Crystal & Space group & Method & Average volume per atom [A^3/atom] \\
\hline
zinc-blende BeSe & F-43m & PET-OMat-S (machine-learned potential) & 17.4 \\
Si4GeC3 & P-43m & DFT-LDA & 12.3 \\